Computed values

| formula | case | method | remark | initial-state In 1s core-level shift (CLS) from the mean In binding energy in the defect-free film [eV] | initial-state In 1s core-level shift (CLS) from the same atom's binding energy in the pristine structure [eV] |
|---|---|---|---|---|---|
| amorphous mixed oxide of indium, gallium and zinc in the atomic proportions 2:1:3 | In atom (bonded to 5 O; 3.08 Å from the defect) (the lower in shift of 2 such) at an O vacancy holding one H (charge -1; as H on metal; the missing O was bonded to 1 In, 2 Ga and 1 Zn; nearest metals Ga at 1.3 Å, In at 1.7 Å, Zn at 2.7 Å, Ga at 3.1 Å and Zn at 3.3 Å) | r2SCAN meta-GGA | not checked against measurements; a learned potential made the glass; metals trap two of the electrons, and in HSE06 such forms are almost never as stable as charge +1; without the cell's charged background, about 0.2 eV higher per unit of positive charge; with the core hole its sign may differ | -0.04 | -0.20 |
| am-InGaZnO$_{4}$ | In atom (bonded to 6 O; 2.48 Å from the defect) at interstitial H (charge +1; as a hydroxyl; nearest metals Ga at 2.4 Å, In at 2.5 Å, In at 2.7 Å, In at 2.9 Å and In at 3.0 Å) | r2SCAN meta-GGA | not checked against measurements; a learned potential made the glass; without the cell's charged background, about 0.2 eV higher per unit of positive charge; with the core hole its sign may differ | 0.39 | 0.36 |
| amorphous mixed oxide of indium, gallium and zinc in the atomic proportions 4:1:1 | In atom (bonded to 6 O; 3.99 Å from the defect) at an O vacancy holding one H (charge +1; as H on metal; the missing O was bonded to 2 In and 1 Ga; nearest metals In at 2.0 Å, In at 2.2 Å, Ga at 2.9 Å, In at 3.3 Å and In at 3.9 Å) | r2SCAN meta-GGA | not checked against measurements; a learned potential made the glass; includes a lasting rearrangement of the glass; without the cell's charged background, about 0.2 eV higher per unit of positive charge; with the core hole its sign may differ | 0.18 | 0.38 |
| amorphous mixed oxide of indium, gallium and zinc in the atomic proportions 5:1:3 | In atom (bonded to 5 O; 2.98 Å from the defect) at interstitial H (charge +1; as a hydroxyl; nearest metals In at 2.5 Å, In at 2.7 Å, Zn at 2.8 Å, In at 2.9 Å and In at 3.0 Å) | r2SCAN meta-GGA | not checked against measurements; a learned potential made the glass; without the cell's charged background, about 0.2 eV higher per unit of positive charge; with the core hole its sign may differ | -0.27 | 0.05 |
| amorphous mixed oxide of indium, gallium and zinc in the atomic proportions 3:1:2 | In atom (bonded to 6 O; 3.45 Å from the defect) at an O vacancy (charge +2; the missing O was bonded to 1 In, 1 Ga and 2 Zn; nearest metals Zn at 2.3 Å, In at 2.7 Å, Zn at 2.7 Å, Ga at 2.9 Å and Ga at 3.3 Å) | r2SCAN meta-GGA | not checked against measurements; a learned potential made the glass; without the cell's charged background, about 0.2 eV higher per unit of positive charge; with the core hole its sign may differ | 0.00 | -0.01 |
| amorphous In-Ga-O with In:Ga = 3:1 | In atom (bonded to 6 O; 3.62 Å from the defect) at an O vacancy (charge +2; the missing O was bonded to 2 In and 1 Ga; nearest metals In at 2.5 Å, In at 2.6 Å, Ga at 2.9 Å, Ga at 3.1 Å and In at 3.5 Å) | r2SCAN meta-GGA | not checked against measurements; a learned potential made the glass; without the cell's charged background, about 0.2 eV higher per unit of positive charge; with the core hole its sign may differ | 0.42 | 0.23 |
| amorphous mixed oxide of indium, gallium and zinc in the atomic proportions 5:1:6 | In atom (bonded to 4 O and 1 H; to 5 O without the defect; 2.17 Å from the defect) at interstitial H (charge -1; as H on metal; nearest metals In at 2.1 Å, In at 2.2 Å, In at 2.2 Å, In at 2.9 Å and Zn at 2.9 Å) | r2SCAN meta-GGA | not checked against measurements; a learned potential made the glass; usually not the lowest form at this charge; without the cell's charged background, about 0.2 eV higher per unit of positive charge; with the core hole its sign may differ | 0.13 | 0.17 |
| amorphous In-Zn-O with In:Zn = 1:1 | In atom (bonded to 5 O; to 6 O without the defect; 2.29 Å from the defect) at an O vacancy (charge +2; the missing O was bonded to 4 In; nearest metals In at 2.3 Å, In at 2.3 Å, In at 2.3 Å, In at 2.5 Å and In at 3.3 Å) | r2SCAN meta-GGA | not checked against measurements; a learned potential made the glass; the structure isn't a minimum in HSE06; includes a lasting rearrangement of the glass; without the cell's charged background, about 0.2 eV higher per unit of positive charge; with the core hole its sign may differ | -0.07 | 0.25 |
| amorphous mixed oxide of indium, gallium and zinc in the atomic proportions 1:4:1 | In atom (bonded to 5 O; 2.91 Å from the defect) at an O vacancy (charge +2; the missing O was bonded to 1 In and 2 Ga; nearest metals Ga at 2.1 Å, Ga at 2.3 Å, Ga at 2.5 Å, In at 2.9 Å and Ga at 2.9 Å) | r2SCAN meta-GGA | not checked against measurements; a learned potential made the glass; without the cell's charged background, about 0.2 eV higher per unit of positive charge; with the core hole its sign may differ | 0.17 | -0.05 |
| amorphous mixed oxide of indium, gallium and zinc in the atomic proportions 4:2:3 | In atom (bonded to 4 O; 3.08 Å from the defect) at an O vacancy holding two H (charge +2; as one H on metal and a hydroxyl; the missing O was bonded to 1 In, 1 Ga and 2 Zn; nearest metals Ga at 1.8 Å, Zn at 2.1 Å, In at 2.5 Å, Zn at 2.9 Å and Zn at 3.5 Å) | r2SCAN meta-GGA | not checked against measurements; a learned potential made the glass; without the cell's charged background, about 0.2 eV higher per unit of positive charge; with the core hole its sign may differ | 0.50 | 0.42 |
| amorphous In-Ga oxide (In:Ga = 2:1) | In atom (bonded to 5 O; 2.87 Å from the defect) at interstitial H (charge -1; as H on metal; nearest metals Ga at 1.8 Å, In at 1.8 Å, In at 2.9 Å, Ga at 3.0 Å and Ga at 3.3 Å) | r2SCAN meta-GGA | not checked against measurements; a learned potential made the glass; usually not the lowest form at this charge; without the cell's charged background, about 0.2 eV higher per unit of positive charge; with the core hole its sign may differ | -0.13 | -0.01 |
| amorphous In-Zn oxide (In:Zn = 5:1) | In atom (bonded to 6 O and 1 H; to 6 O without the defect; 2.02 Å from the defect) at interstitial H (charge -1; as H on metal; nearest metals In at 1.9 Å, In at 2.0 Å, In at 2.2 Å, In at 3.2 Å and Zn at 3.3 Å) | r2SCAN meta-GGA | not checked against measurements; a learned potential made the glass; usually not the lowest form at this charge; without the cell's charged background, about 0.2 eV higher per unit of positive charge; with the core hole its sign may differ | 0.13 | -0.15 |
| amorphous In-Ga-Zn oxide (In:Ga:Zn = 1:1:2) | In atom (with a share of the trapped electrons; neighbours O at 2.10, 2.20 and 2.21 Å; nearest metal In at 2.86 Å; 1.7 Å from the defect) at an O vacancy holding one H (charge -1; as H on metal; the missing O was bonded to 1 In, 1 Ga and 2 Zn; nearest metals In at 1.7 Å, In at 2.1 Å, Zn at 2.2 Å, Ga at 2.7 Å and Zn at 3.2 Å) | r2SCAN meta-GGA | not checked against measurements; a learned potential made the glass; metals trap two of the electrons, and in HSE06 such forms are almost never as stable as charge +1; includes a lasting rearrangement of the glass; without the cell's charged background, about 0.2 eV higher per unit of positive charge; with the core hole its sign may differ | 0.35 | 0.24 |
| amorphous In-Ga-O with In:Ga = 1:1 | In atom (bonded to 5 O; to 6 O without the defect; 3.77 Å from the defect) at an O vacancy (charge +2; the missing O was bonded to 1 In and 2 Ga; nearest metals In at 2.1 Å, Ga at 2.2 Å, Ga at 2.3 Å, Ga at 2.7 Å and Ga at 3.2 Å) | r2SCAN meta-GGA | not checked against measurements; a learned potential made the glass; includes a lasting rearrangement of the glass; without the cell's charged background, about 0.2 eV higher per unit of positive charge; with the core hole its sign may differ | -0.01 | 0.07 |
| amorphous In-Zn oxide (In:Zn = 1:2) | In atom (bonded to 5 O; 3.73 Å from the defect) at an O vacancy (charge +2; the missing O was bonded to 1 In and 3 Zn; nearest metals Zn at 2.0 Å, Zn at 2.2 Å, In at 2.4 Å, Zn at 2.7 Å and Zn at 3.3 Å) | r2SCAN meta-GGA | not checked against measurements; a learned potential made the glass; includes a lasting rearrangement of the glass; without the cell's charged background, about 0.2 eV higher per unit of positive charge; with the core hole its sign may differ | 0.14 | -0.05 |
| amorphous mixed oxide of indium, gallium and zinc in the atomic proportions 3:1:1 | In atom (bonded to 5 O; 3.87 Å from the defect) at an O vacancy (charge +2; the missing O was bonded to 2 In and 2 Zn; nearest metals In at 2.0 Å, Zn at 2.3 Å, Zn at 2.3 Å, In at 3.0 Å and Zn at 3.4 Å) | r2SCAN meta-GGA | not checked against measurements; a learned potential made the glass; includes a lasting rearrangement of the glass; without the cell's charged background, about 0.2 eV higher per unit of positive charge; with the core hole its sign may differ | 0.43 | 0.17 |